DFT results

PBEsol gives tetragonal YScAu2Cd2 (space group P4mm) (m/n superlattice, m = 2, n = 2) a mean atomic volume of 20.3 Å³ per atom.

EAM (force field) gives orthorhombic Co4Pd (space group Immm) a bulk modulus B0 of 175 GPa.